Calculated properties

a collision-limit estimate on CCSD(T)//PBE0-D3(BJ) predicts that the gas-phase reaction SnCl3Br → SnCl3 + Br (remark: not checked against measurements) has an upper limit of log10 k∞ (k∞ in s⁻¹) at 200 °C of -15.8, an upper limit of log10 k∞ (k∞ in s⁻¹) at 300 °C of -10.1 and an upper limit of log10 k∞ (k∞ in s⁻¹) at 400 °C of -6.1.

ωB97M-V/SMD//B3LYP-D4 gives the third transition state in the aqueous cleavage of the Si-O bond of Si(OH)3-OGe(OH)3 (a cluster model of SiGe's oxide) by water (3 further explicit waters, in pure water, associative path; at this point: H transfer) a WBI(Si–O_leaving) of 0.43, a central Si atomic charge (IAO) of 1.88 e and a leaving-oxygen IAO charge of -0.86 e.

one-shot HSE06 on r²SCAN+rVV10 orbitals and geometries predicts that a free-standing (100) film of 8 cation layers cut from tetragonal (P42/nmc) HfO2 (indexed on a 3.6 × 3.6 × 5.2 Å cell, with 3 × (O added as a peroxide) on each face per 37 Å² cell) (remark: not checked against measurements; it may have no barrier to the lower form; only metastable; the k-mesh can miss a band edge) has an electron affinity χ referenced to the bulk CBM on the side with the higher vacuum level of 3.42 eV and a depth of the bulk conduction band minimum below vacuum on the lower-vacuum-level side of 3.02 eV.

binary-encounter-Bethe (BEB) theory on Hartree-Fock orbitals with an ωB97M-V threshold gives gaseous CoCp(C2H4) (name: (cyclopentadienyl)(ethylene)cobalt) (remark: not checked against measurements; Hartree-Fock's electronic state may differ from DFT's) a total electron-impact ionization cross section at the peak of 18.7 Å² and an electron ionization (EI) cross-section peak energy of 78 eV.

DFT-r2SCAN predicts that antimony interstitial in amorphous Ti$_{42}$C$_{17}$N$_{41}$ (relaxation started from the biggest holes in the network, averaged over sites) (remark: this method missed its lab check; a learned potential made the glass; some hops end in hardly any well; single hops understate the barrier to diffusion) has a lowest barrier for a single hop of 1.85 eV and a solution energy at the saddle point of the lowest-barrier hop, relative to bulk Sb of 3.49 eV.

a mean-field microkinetic model on r²SCAN+rVV10//rev-vdW-DF2 (worse than guessing on published processes) predicts that thermal ALD of IrAl on Al/Ir-terminated IrAl(110) from IrH(PF3)4, then AlH(CH3)2 (doses: 10 Pa for 2 s then 100 Pa for 10 s, with 5 s purges) (remark: this model missed its lab check; growth from the precursor alone may be false; saturation is unsure, as dense layers rebuild the surface; no growth of IrAl, with solid C favoured; that may be false, as this functional puts deposition too far uphill) has a net Al atom uptake per ALD cycle at 100 °C of 0.00 atoms/nm², a net Ir atom uptake per ALD cycle at 100 °C of 0.00 atoms/nm², a net Al atom uptake per ALD cycle at 200 °C of 0.00 atoms/nm² and a net Ir atom uptake per ALD cycle at 200 °C of 0.00 atoms/nm².

r²SCAN-D4//ωB97X-D3(BJ) gives the Rh⁺ + N$_{2}$ + 2e⁻ product channel in the electron ionization of gas-phase Rh(N$_{2}$) (remark: not checked against measurements; an atom's spin-orbit lowering may be too small) a 0 K thermochemical threshold energy of 8.73 eV.

DFT-r2SCAN gives Pca2₁ ZrO$_{2}$ with La on 6.25% and Ta on 6.25% of the cation sites (zero external stress, random alloy modelled by one Zr$_{28}$La$_{2}$Ta$_{2}$O$_{64}$ SQS) (remark: not checked against measurements) a B$_{H}$ of 191 GPa and an isotropic aggregate shear modulus, (G$_{V}$ + G$_{R}$)/2 of 97 GPa.